DFT results

BiSbSe2Cl2 (No. 6) was studied in rVV10, where its density equals 5.219 g/cm³, its mean distance to the nearest neighbour equals 2.841 Å, its mean distance from Sb to its 6 nearest neighbours equals 2.910 Å and its mean distance from Bi to its 6 nearest neighbours equals 2.911 Å.